Computed values

formula; space group; case; theory; remark; result
pre-reaction complex of the gas-phase ligand exchange W(CH₃)₃F₃ + Al(CH₃)₃ → W(CH₃)₄F₂ + Al(CH₃)₂F; -; singlet; ωB97X-D3(BJ); -; "Al-F bond distance (bond that forms during the reaction) 1.96 Å; bond order (Mayer) of the Al–F bond formed on going from reactants to products 0.34"
a-In-Ga-O (cation ratio In:Ga = 1:5); -; "Ga atom (bonded to 4 O; 2.54 Å from the defect) at interstitial H (charge +1; as a hydroxyl; nearest metals Ga at 2.2 Å, Ga at 2.5 Å, In at 2.6 Å, Ga at 2.8 Å and Ga at 3.0 Å)"; r²SCAN; "such values missed their lab check; a learned potential made the glass"; "NQCC C_Q for Ga-71 -20.0 MHz; quadrupolar asymmetry parameter η_Q 0.22"
dissociation of adsorbed SiH₂Cl₂ into adsorbed SiH₂Cl and Cl on W-covered, Si-terminated tetragonal WSi₂(112) (18.5 W nm⁻²); -; 1.24 nm² cell; RPBE//rev-vdW-DF2; "the layer is metastable; only an estimate, as no saddle converged; further bonds break past the saddle"; E_TS relative to the gas-phase reactant -2.75 eV
dissociation of adsorbed CH₃OH to adsorbed CH₃ and OH on the Ir(111) surface with CO preadsorbed at a coverage of 7.8 nm⁻²; -; 1.03 nm² cell; harmonic transition-state theory on RPBE//rev-vdW-DF2; "the layer rearranges into a higher form than its reference, and a lower one may exist; a lower path, on which other bonds change too, may exist; the reactant is unbound in this method, so this means little"; "log10(k_f/s⁻¹) at 200 °C -12.1; log10(k_f/s⁻¹) at 300 °C -7.7; log10(k_f/s⁻¹) at 400 °C -4.6"
hydroxylated m-HfO₂(-111) (2.3 terminal OH and 2.3 μ-OH per nm²); -; "band of the Hf-O stretch of OH bonded to two Hf (mixed with the bend of OH bonded to two Hf; one mode per cell) at the reacting site after the step O-H* + O-Hf(OH)3* → (O)2Hf(OH)2* + H2O (earlier: HfCl4 binds at O-H and loses Cl as HCl, then H2O replaces the grafted group's Cl with OH, releasing HCl (three times)), 1.3 nm² cell"; rev-vdW-DF2; the product may have lower forms; average bond length for the stretching mode 2.053 Å
Ga on As's site near the interface of Al2O3 on cation-terminated In0.5Ga0.5As(001); -; 7.9 Å into the In0.5Ga0.5As from interface 2, the lower cation-terminated (001) face of In0.5Ga0.5As against Al2O3, at a site bonded to 2 Ga + 2 In; r²SCAN; "one site in one model; one charge is only metastable; not converged with the cell's size; the same calculation in HSE06 missed its lab check"; +2/+1 trap level above the In₀.₅Ga₀.₅As valence band edge -0.44 eV
gaseous CF3CH2OH; -; name: 2,2,2-trifluoroethanol; G0W0@ωB97X-D3(BJ)//ωB97X-D3(BJ); -; "binding energy of occupied level 7 counted down from the HOMO, degenerate levels counted once 16.5 eV; binding energy of occupied level 8 counted down from the HOMO, degenerate levels counted once 17.0 eV; binding energy of occupied level 9 counted down from the HOMO, degenerate levels counted once 17.2 eV; binding energy of occupied level 10 counted down from the HOMO, degenerate levels counted once 18.1 eV; binding energy of occupied level 11 counted down from the HOMO, degenerate levels counted once 19.9 eV"
a-In–Ga–Zn–O with cation ratio In:Ga:Zn = 10:1:1; -; "Zn atom (bonded to 4 O; to 5 O without the defect; 3.32 Å from the defect) at an O vacancy holding one H (charge +1; as H on metal; the missing O was bonded to 3 In and 1 Zn; nearest metals In at 2.2 Å, In at 2.3 Å, Zn at 2.7 Å, In at 2.7 Å and Zn at 3.6 Å)"; LAK on r²SCAN geometries; "such values missed their lab check; a learned potential made the glass; the sign means little, as η is near 1"; ⁶⁷Zn quadrupole coupling C_Q (eQV_zz/h) 20.8 MHz
nitrided SiO₂ on Si₀.₇₅Ge₀.₂₅(110) biaxially strained to Si; -; "O atom (bonded to 2 Si at 1.61 to 1.66 Å with an angle of 145°; 3.4 Å from the defect's centre; 0.5 Å into the amorphous SiO2 from the interface) at a Si dangling bond (backed by two Si and one Ge) (charge 0; spin moment 1 μB; 1.0 Å into the Si0.75Ge0.25 from the interface) in a stack"; r²SCAN ΔSCF on HSE06 geometries; "atoms' shifts narrowly missed their lab check; one small model of the interface; the mean of any spin-split line"; O 1s binding energy shift relative to the average inside the defect-free amorphous SiO₂ -0.70 eV
P at the coincidence boundary between W (001) and TiN (001); -; one solute atom per 0.80 nm², matched at 8:9 surface cells, rotated by 45°, TiN strained by -0.2% and -0.2%; RPBE; "the same calculation in r2SCAN missed its lab check; an idealized interface, with no sites tried inside the TiN"; Rice-Wang strengthening energy per solute atom (positive = strengthening, negative = embrittling), solute remaining on the W surface -1.63 eV
reaction Ni(CH2CHCH2)(Cp)* + H* → Ni(CH2CHCH2)* + CpH* on Al/Ni-terminated NiAl(110) precovered with 10.7 H per nm²; -; 0.94 nm² cell; harmonic transition-state theory on optB88-vdW//rev-vdW-DF2; "the same calculation in rev-vdW-DF2 missed its lab check on clean surfaces' barriers; the layer rearranges into a higher form than its reference, and a lower one may exist; the path may rise further; only an estimate, as no saddle converged; may be too fast, as any rise to the separated fragments isn't counted"; "log10 of the forward rate constant in site⁻¹ s⁻¹ at 200 °C and unit coverages -0.1; log10 of the forward rate constant in site⁻¹ s⁻¹ at 300 °C and unit coverages 2.0; log10 of the forward rate constant in site⁻¹ s⁻¹ at 400 °C and unit coverages 3.6"
antipolar Pbca Hf₀.₅Zr₀.₅O₂ (001) slab in vacuum (6 cation layers); -; indexed on a 10.0 × 5.2 × 5.1 Å cell, Hf and Zr in alternate planes, bare, doped with 1 Sr for Hf and 1 O vacancy per 53 Å² cell, dopants in the middle layers; r²SCAN+rVV10; "not checked against measurements; the doped film is only metastable"; "mean doping-induced bond-vector change in cation layer 1 from the surface, averaged over both faces 0.25 Å; mean doping-induced bond-vector change in cation layer 2 from the surface, averaged over both faces 0.19 Å; mean doping-induced bond-vector change in cation layer 3 from the surface, averaged over both faces 0.26 Å"
OH-terminated α-cristobalite SiO₂(101) with 4.9 OH nm⁻² as single silanols; -; "reaction O-SiH2(NMe2)* + NH3 → O-SiH2(NH2)* + HNMe2 (co-reactant's ligand exchange; following O-H* + SiH2(NMe2)2 → O-SiH2(NMe2)* + HNMe2; the grafted Si is bonded to one O of the surface), 1.63 nm² cell"; r²SCAN+rVV10; -; "product bond length r(Si–N) for the newly formed bond 1.72 Å; product bond length r(H–O) for the newly formed bond 0.99 Å"
Mo₂C; Pbcn; Li diffusion by exchange with a vacancy, on Mo's site, paired with a vacancy of Mo, axes a < c < b; PBEsol on r²SCAN geometries; "not checked against measurements; activation energies built on it missed their lab check"; "migration energy along [100] 3.04 eV; upper-bound migration barrier for diffusion in the (010) plane 3.17 eV; upper bound on the barrier to 3D long-range migration, E_m 3.17 eV; E_saddle,max (solute hops) − E_min (solute–vacancy pair) 1.39 eV"
polar Pca2₁ phase of HfO₂ with 3.12 cat.% Be and compensating vacancies on 1.56% of O sites; -; clamped to the polar phase's (001) plane at 0% biaxial strain, in its own lowest orientation, one quasi-random Hf31BeO63 cell; GGA-PBEsol; not checked against measurements; energy relative to the polar orthorhombic Pca2_1 film -0.1 meV per formula unit
Al(111) with no preadsorbed species; -; band of the Al-Cl stretch of Cl bonded to Al and Mo (3 modes per cell) at the reacting site after the step MoOCl4 → MoOCl3* + Cl*, 1.1 nm² cell; r²SCAN+rVV10; the product may have lower forms; "average bond length for the stretching mode 2.318 Å; Cartesian harmonic force constant k coupling the two atoms along their bond 4.7 eV/Å²; band composition (share of the assigned motion) 56 %"